DFT results

| Formula | Theory | Remark | Activation energy along the proposed path, from separately adsorbed reactants [eV] |
|---|---|---|---|
| reaction H₂O* + I* → HI* + OH* on the Pt(111) surface | rev-vdW-DF2 | this method missed its lab check; probably too high; no saddle, and the path may rise further; the top lies below the separated reactants or products | 2.17 |